First-principles data

D023 ZrAl3 [I4/mmm] by DFT-r2SCAN → resistivity ρ_a at T = 300 K 8.5 μΩ·cm, resistivity parallel to c at 300 K 17 μΩ·cm [lab value: resistivity 17 μΩ cm (293 K)]
BaPt [P63/mmc] by DFT-r2SCAN → resistivity ρ_a at T = 300 K 29 μΩ·cm, resistivity parallel to c at 300 K 26 μΩ·cm
Sc5Bi4Se [I4/mmm] by DFT-r2SCAN → resistivity ρ_a at T = 300 K 52 μΩ·cm, resistivity parallel to c at 300 K 86 μΩ·cm
Ta-Mo-Mn compound Ta5Mo4Mn [P4/mmm] by DFT-r2SCAN → resistivity ρ_a at T = 300 K 4.9 μΩ·cm, resistivity parallel to c at 300 K 7.4 μΩ·cm